As substituting for Si at the Σ19 (331)[1-10] symmetric tilt grain boundary in diamond-cubic Si, substituting for Si 3.8 Å from the boundary plane, charge 0, one solute atom per 0.97 nm² by r2SCAN (remark: not checked against measurements; a carrier is delocalized, so it depends on the cell's size) -> energy of the segregated solute minus that of the solute on a substitutional site in bulk Si -0.07 eV